At the r²SCAN level, Ge3 S2 Sn2 Te3 (Cm, #8) (uniaxial strain ε = -2.4% along [010]) shows a longest distance from Sn to its first shell of neighbours of 3.371 Å and a mean transverse strain of 1.010 %.